We ran r2SCAN meta-GGA on Fe₂IrZn in P4/mmm, #123 and found that its ηQ(Fe) is 0.11, its Vzz at the Ir nucleus is -17.7 ×10²¹ V/m², its ηQ(Ir) is 0.00, its magnitude of the Ir quadrupole coupling constant is 349 MHz and its frequency of the uppermost Ir NQR line is 175 MHz.
We ran r2SCAN meta-GGA on Sc7HfZr4 in P2/m and found that its ΔE_hull is 50 meV per atom.